Calculated properties

r2SCAN run on rhombohedral NaCaLa₄Pt₆As₆ (space group R3̄) finished: volume per atom = 22 Å³/atom
r2SCAN run on W5Si3 (space group I4/mcm) finished: calculated band gap = 0.0 eV [lab value: band gap 0 eV (a metal, no gap)]
derived from HSE06, and from the study of self-trapping (r²SCAN, with the carrier's self-interaction removed), with any spin-orbit correction run on triclinic K₁₅Ga₇Al₈O₂₈(NH₂)F₃ (space group P1) finished: calculated band gap (including any spin-orbit correction) minus the self-trapped hole level depth = 2.97 eV
r2SCAN run on trigonal Hf₃GeSe₇ (space group P3̄) finished: volume per atom = 26 Å³/atom
r²SCAN+rVV10 run on hexagonal Rh₂PtBi₂Sb (space group P6₃/mmc) finished: density = 12.55 g/cm^3, decomposition energy ΔEd (compound minus competing phases) = 38 meV/atom, cohesive energy = 4.58 eV/atom, DOS at EF = 0.51 per eV per atom
r²SCAN+U run on Ca2MnMoO6 (space group P21/c) finished: max. atomic moment = 4.13 μB, saturation magnetization = 0.00 T, energy by which FM order is favored over the best competing order = -10 meV per magnetic atom
r2SCAN run on Ni7Ir3 (space group C2/m) finished: volume per atom = 12 Å³/atom
r²SCAN+rVV10 run on BaMg4Te5 (space group P213) (remark: with most of the surface rearranged) finished: weighted surface energy γ̄ (Wulff shape) = 0.43 J m-2, degree of flatness of the equilibrium particle shape = 1, elongation ratio of the Wulff shape = 1, particle sphericity from the Wulff construction = 0.96, energy of formation of a 5 nm nanocrystal = -1.072 eV/atom
r2SCAN run on hexagonal Be₃B₂N₄ (space group P6₃mc), neutral boron vacancy finished: change in net spin moment caused by a single vacancy = 3 μB
r²SCAN+rVV10 run on RbNaSr3Ir8Si8 (space group I4mm) finished: enthalpy of formation = -0.8 eV/atom
r²SCAN+rVV10 run on Nb3Se8Cl4 (space group P-1) finished: weighted surface energy γ̄ (Wulff shape) = 0.20 J m-2, surface area fraction of the dominant form on the equilibrium crystal shape = 39 %, degree of flatness of the equilibrium particle shape = 1.51, elongation ratio of the Wulff shape = 1.61, particle sphericity from the Wulff construction = 0.83, energy of formation of a 5 nm nanocrystal = -0.930 eV/atom
r2SCAN run on hexagonal NaYPt₆Au₂B₂ (space group P6/mmm), (101̄0) surface plane finished: surface energy per unit area = 1.4 J m-2